Calculated properties

| Formula | Symmetry | Method | Remark | Mixing energy relative to BiAsSe₂Te and BiAsSe₂S in the R3̄m structure [meV per atom] |
|---|---|---|---|---|
| Bi2As2Se4TeS | P2/m | r2SCAN+D3(BJ) | doubtful: it includes the strain energy of another functional's geometry | 10.92 |